First-principles data

[HSE06] KOsOF₄ [C2/m]: theoretical minimum vertical gap between the valence and conduction bands = 2.57 eV
[HSE06] Tl4BrCl3 [Pmmm]: theoretical minimum vertical gap between the valence and conduction bands = 2.47 eV, theoretical fundamental gap including spin–orbit effects = 1.92 eV, theoretical minimum direct band gap with spin-orbit coupling = 2.09 eV